CeNiIn₄ (space group Cmcm) was studied in DFT (r2SCAN), where its mean Bader charge (Ce) equals 1.35 e, its mean Bader charge (Ni) equals -0.65 e and its mean Bader charge (In) equals -0.17 e.

Hf₅TaSi₄ (space group P4/m) was studied in DFT (r2SCAN), where its mean Bader charge (Hf) equals 1.24 e, its mean Bader charge (Ta) equals 0.28 e and its mean Bader charge (Si) equals -1.62 e.